First-principles data

[PBEsol+D3(BJ)] romarchite (SnO), +3% equibiaxial strain in (001): theoretical band gap E_g = 0.37 eV; vs lab value: unstrained SnO (P4/nmm): band gap = 0.7 eV (indirect, approximate)
[DFT (PBEsol)] Rb2Zr2O5 (P4/mmm): cell length a = 4.055 Å, c = 9.007 Å, crystallographic density D_x = 4.858 g/cm^3, ⟨d_NN⟩ = 2.231 Å
[MACE-MPA-0 (machine-learned potential)] MoTiCN (Pm, #6): polycrystalline shear modulus in the Voigt-Reuss-Hill approximation = 120.4 GPa, VRH Young's modulus = 309.6 GPa, highest phonon frequency at q = 0 for the cell used in the calculation = 562.3 cm^-1, ν_H = 0.285, longitudinal wave speed c_L in a polycrystal = 7.519 km/s, S-wave velocity of the polycrystalline material = 4.120 km/s
[DFT (PBEsol)] MnVP2 (P-3m1): average DOS within approximately ±0.2 eV of the Fermi level = 0.731 states/eV per atom, mean Fermi speed = 2.540 10⁵ m/s, spin polarization near E_F = 10.31 %, maximum spin magnetic moment on a single atom = 1.421 Bohr magnetons